Calculated properties

1. SnSbO4 in #119: DFT (PBEsol) volume 14.5 A^3/atom
2. calcium indium telluride CaIn2Te4 in #97, -1.5% biaxial strain in the (001) plane: DFT (PBEsol) hole effective mass (harmonic mean over directions) 0.400 mₑ, strain energy E_s 3.069 meV atom⁻¹, avg. in-plane stress (+ = tension) -0.919 GPa
3. CuScS2O8 in #12: DFT (PBEsol) volume 14.7 A^3/atom
4. Ti2Mo5 in R-3m: EAM (force field) (remark: without LO-TO splitting) ω_max(Γ) 293 cm-1
5. HgAg4Ge2S7 in #9: DFT (PBEsol) formation energy per atom -0.23 eV per atom
6. MnCo7 intermetallic in #225, +1% biaxial strain in the (110) plane, other dimensions held: SevenNet-l3i5 (machine-learned potential) strain energy E_s 2.224 meV atom⁻¹, avg. in-plane stress (+ = tension) 3.258 GPa
7. lead ruthenium oxide PbRuO3 in #62, at 6 GPa: DFT (PBEsol) (remark: doubtful: the cells may differ in a second way, such as a distortion that only some of them made, so their differences needn't come from the stated change) near-E_F spin polarization -6.25 %, largest on-site spin moment 0.334 Bohr magnetons
8. magnesium chromium oxide Mg3CrO6 in #146: r2SCAN meta-GGA ρ 3.698 g/cc, nearest-neighbor distance averaged over all atoms 1.879 Å, a-axis lattice constant 5.062 Å, unit-cell parameter c 13.41 Å, average Cr-site bond length (6 nearest neighbors) 1.856 Å
9. Hf2Sn intermetallic in #139, +3% biaxial strain in the (001) plane, other dimensions held: HSE06 hybrid DFT ⟨v_F⟩ 4.448 10⁵ m/s, strain energy E_s 32.38 meV atom⁻¹, avg. in-plane stress (+ = tension) 7.413 GPa
10. CoNi5Cu10 intermetallic in #65: DFT (PBEsol) volume 10.9 A^3/atom
11. gadolinium zirconium antimonide GdZrSb in #139: LDA (VWN) density of states within about 0.2 eV of the Fermi energy 1.080 states/eV per atom, near-E_F spin polarization -30.36 %, largest on-site spin moment 7.064 Bohr magnetons
12. LiNbIrAl intermetallic in #216: PBEsol+DMFT largest long-lived d-shell local moment in the paramagnetic state 0.048 Bohr magnetons, largest instantaneous d-shell magnetic moment 1.721 Bohr magnetons